r2SCAN+rVV10 with HSE06 band edges predicts that Te vacancy in monoclinic GaTe [C2/m] (site 4i at 0.34 0 0.32) has a 0–0 transition energy for electron capture starting from charge state 0 of 0.91 eV, a Franck-Condon shift d_FC for capture of an electron by a center of charge 0 of 0.25 eV, an average vibrational quantum for electron capture by a centre of charge 0 of 15 meV, a lower limit of the Huang-Rhys parameter for electron capture at q = 0 of 16.5, a configuration-coordinate crossing-point barrier for electron capture by the 0 charge state of 0.42 eV and an E_em (radiative e⁻ capture, initial charge 0) of 0.65 eV. r2SCAN with HSE06 band edges predicts that a Se_S center in KNbS₂ [P6₃/mmc] (at the defect's most favorable μ limit) has a ΔE_f(q = 0) with the Fermi energy at the VBM of 0.62 eV. r2SCAN with HSE06 band edges gives a V_As center in zircon-type YAsO₄ (remark: further charges may be stable) a (3-/4-) transition level above the valence band of 4.31 eV, a (3-/4-) transition level below the conduction band of 1.80 eV, a (4-/5-) transition level above the valence band of 4.36 eV and a (4-/5-) transition level below the conduction band of 1.75 eV. r2SCAN with HSE06 band edges gives a Tiᵢ center in diamond cubic Si [Fd-3m] (remark: further charges may be stable) a 0–0 transition energy for electron capture starting from charge state +2 of 0.94 eV, a Franck-Condon shift d_FC for capture of an electron by a center of charge +2 of 0.07 eV, an E_em (radiative e⁻ capture, initial charge +2) of 0.87 eV and an emission FWHM at 300 K for electron capture in charge state +2 of 0.14 eV. r2SCAN+U gives a statistically disordered mixed crystal of SrFe₀.₇₅Mo₀.₂₅O₃ [P4/mmm] an average Mo–O nearest-neighbor distance of 1.92 Å and an average Fe–O nearest-neighbor distance of 1.99 Å. r²SCAN gives Zr₂Fe (101) [I4/mcm] (outermost layer Zr, subsurface Fe) a vertical relaxation of surface zirconium (negative towards the centre of the slab) of -0.10 Å. r2SCAN+rVV10 predicts that Nb₇S₁₂ [C2/m] has a net magnetic moment μ of 0.00 μB/atom. r²SCAN predicts that the (010) surface of Rb2Zn3S4 [Ibam] (ending in Zn over 2 S) has a surface energy γ of 0.42 J m-2.